orthorhombic Sr3ZrHfTiO9 (space group #38)
functional: DFT (LDA)
volume: 12.9 Å³ per atom

TaSTe, nanosheet, in-plane strain: +2%, biaxial
functional: DFT-PBE
mean distance to the nearest neighbour: 2.603 Å
height between the outermost atoms: 3.272 Å
shortest distance from Ta to its first shell of neighbours: 2.491 Å
longest distance from Ta to its first shell of neighbours: 2.491 Å

rhombohedral Ga5Al2P2As5 (space group #160), ε_[1-100] = +3%, uniaxial
functional: GFN1-xTB (tight binding)
volume: 23.3 Å³ per atom

tetragonal InGeSbTe4 (space group #119)
functional: DFT-r2SCAN
density of states within about 0.2 eV of the Fermi level: 0.316 states/eV per atom

tetragonal TaAs (tantalum arsenide) (space group #109), biaxially strained by -1.5% in the (110) plane
functional: DFT-PBE
calculated band gap: 0.00 eV

tetragonal Pb3Sn2Se2Te3 (space group #107)
functional: PET-MAD-S 1.6 (machine-learned potential)
volume: 32.1 Å³ per atom

tetragonal Fe2PtMn9 (space group #123), ε_[100] = +3%, uniaxial
functional: SevenNet-0 (machine-learned potential)
volume: 11.3 Å³ per atom

orthorhombic Ag5NiSn2 (space group #59), biaxially strained by -0.8% in the (100) plane
functional: DFT-PBEsol
density of states within about 0.4 eV of the Fermi level: 0.386 states/eV per atom
energy relative to the unstrained cell: 1.025 meV/atom
mean in-plane stress, positive in tension: -1.207 GPa

monoclinic HfNbTi2O8 (space group #6)
functional: MACE-MPA-0 (machine-learned potential)
lowest optical phonon at the zone centre (negative if imaginary): -50.91 cm⁻¹

orthorhombic CoAgSi2 (space group #31)
functional: PET-OMat-S (machine-learned potential)
lowest optical phonon at the zone centre (negative if imaginary): 52.68 cm⁻¹

trigonal InAlNSb (space group #156)
functional: MACE-MPA-0 (machine-learned potential)
volume: 22.3 Å³ per atom

orthorhombic RuCo2NiSi8 (space group #47), [010]–[100] shear strain: +2.4%
functional: GFN1-xTB (tight binding)
remark: doubtful: it relaxed to a cell whose proportions differ from the given one's by over 8%
energy relative to the unstrained cell: 1.165 meV/atom
shear stress: 1.040 GPa

monoclinic Co3Ni5Si8 (space group #6), ε_[001] = +2%, uniaxial
functional: GFN1-xTB (tight binding)
volume: 13.2 Å³ per atom

W5B2Si (space group I4/mcm)
functional: DFT-PBEsol
volume: 12.5 Å³ per atom

rhombohedral ordered KCl0.5Br0.5 (space group #166), biaxially strained by -0.8% in the (0001) plane
functional: DFT-PBE
lattice constant a: 4.582 Å
lattice constant c: 22.86 Å
density: 2.320 g/cm³
mean distance to the nearest neighbour: 3.235 Å
shortest distance from Br to its first shell of neighbours: 3.312 Å
longest distance from Br to its first shell of neighbours: 3.312 Å

cubic Cd3PbS4 (space group #221)
functional: DFT-PBEsol
elastic Debye temperature: 271.0 K

monoclinic ordered In2S2.5Se0.5 (space group #5), ε_[100] = -0.5%, uniaxial
functional: DFT-PBEsol
calculated band gap: 0.37 eV

trigonal Cd3SeTe2 (space group #156), at p = 1.5 GPa
functional: DFT (LDA)
volume: 30.3 Å³ per atom

tetragonal NbNi9Ga2 (space group #123), biaxially strained by +2% in the (001) plane
functional: PET-OMat-S (machine-learned potential)
volume: 11.9 Å³ per atom

monoclinic Tl4MnFe3O8 (space group #12)
functional: PBE+U
volume: 14.9 Å³ per atom

monoclinic Sr2HfRuO6 (space group #12), biaxially strained by -0.5% in the (100) plane
functional: DFT-PBEsol
lattice constant a: 9.750 Å
lattice constant b: 5.598 Å
lattice constant c: 5.644 Å
density: 7.269 g/cm³
mean distance to the nearest neighbour: 2.090 Å
shortest distance from O to its first shell of neighbours: 1.965 Å

hexagonal Os4HgPb (space group #187)
functional: DFT (LDA)
remark: doubtful: it includes the strain energy of another functional's geometry
formation energy: 1.19 eV per atom

trigonal ordered ZnS0.5Se0.5 (space group #156), biaxially strained by +0.8% in the (0001) plane
functional: DFT (LDA)
hole mass (harmonic mean over directions): 0.330 m_e

CaPd5 (space group P6/mmm), +1.6% biaxial strain in the (0001) plane, other dimensions held
functional: DFT-PBEsol
lowest optical phonon at the zone centre (negative if imaginary): 57.61 cm⁻¹